Relaxed structures from a DFT study of a free-standing 2.25 nm thick (100) film of HfN (Fm-3m); 10 atomic layers

They can include metastable forms, forms that only their symmetry keeps from distorting, and reference structures, such as a clean host or a free molecule. Many lattices were held, and may come from another functional.

A film (10 Hf and 10 N atoms), relaxed in PBEsol:
20
Lattice="3.1866 0 0 0 3.1866 0 0 0 35.3" pbc="T T F"
N 0 0 7.48
Hf 1.593 1.593 7.666
Hf 0 0 9.804
N 1.593 1.593 9.789
Hf 1.593 1.593 12.027
N 0 0 12.057
Hf 0 0 14.299
N 1.593 1.593 14.265
N 0 0 16.539
Hf 1.593 1.593 16.521
Hf 0 0 18.779
N 1.593 1.593 18.761
N 0 0 21.035
Hf 1.593 1.593 21.001
N 1.593 1.593 23.243
Hf 0 0 23.273
N 0 0 25.511
Hf 1.593 1.593 25.496
Hf 0 0 27.634
N 1.593 1.593 27.82

A film (10 Hf and 10 N atoms), relaxed in r2SCAN:
20
Lattice="3.1866 0 0 0 3.1866 0 0 0 35.3" pbc="T T F"
N 0 0 7.418
Hf 1.593 1.593 7.61
N 1.593 1.593 9.745
Hf 0 0 9.759
N 0 0 12.026
Hf 1.593 1.593 11.988
N 1.593 1.593 14.239
Hf 0 0 14.28
N 0 0 16.541
Hf 1.593 1.593 16.506
Hf 0 0 18.794
N 1.593 1.593 18.759
Hf 1.593 1.593 21.02
N 0 0 21.061
Hf 0 0 23.312
N 1.593 1.593 23.274
Hf 1.593 1.593 25.541
N 0 0 25.555
Hf 0 0 27.69
N 1.593 1.593 27.882
